Calculated properties

NiCu (#221) / HSEsol / electronic density of states near the Fermi level (within about 0.2 eV): 0.496 states/eV per atom / degree of spin polarisation around E_F: -52.32 % / highest spin moment of any atom: 0.723 μ_B
WRuCu (#107) / DFT (r2SCAN) (remark: doubtful: two programs disagree under PBEsol) / k at 193 nm: 2.935
Cs2LaYO4 (P2/m) / DFT-LDA (remark: doubtful: it includes the strain energy of another functional's geometry) / heat of formation: -2.94 eV atom⁻¹
KLaTi2O6 (#38) / DFT (PBEsol) / ρ: 5.208 g/cm3 / mean nearest-neighbour distance: 2.087 Å / a: 7.805 Å / cell parameter along the b axis: 5.496 Å / c: 5.496 Å / average of the 6 shortest interatomic distances from the Ti site: 1.954 Å
Ru3Ge4 (#166) / DFT (PBEsol) / computed energy gap: 0.00 eV
Fe2InSe2 (#139) / DFT (PBEsol) / volume: 18.9 Å³ per atom
CaLaCo4As4 (P4/mmm) / SevenNet-0 (machine-learned potential) / wavenumber of the lowest-lying optical phonon at the Brillouin zone centre (negative if imaginary): 40.32 1/cm
MnAl12 (Im-3), +0.75% biaxial strain in the (001) plane / vdW-DF / electronic density of states near the Fermi level (within about 0.4 eV): 0.297 states/eV per atom